Formula & Space group & Case & Functional & Electron work function [eV] \\
\hline
MoPd$_3$(10$\bar{1}$0) surface & R$\bar{3}$m & 7.9 Å film & HISS & 4.6 \\